[r²SCAN with HSE06 band edges] CaInF5 (C2/c, no. 15), antisite indium on the calcium sublattice: emission FWHM at 300 K for hole capture in charge state -1 = 0.81 eV
[DD-RSH-CAM] cubic Sc2O3 (Ia-3), O vacancy: emission FWHM at 300 K for hole capture in charge state +1 = 0.71 eV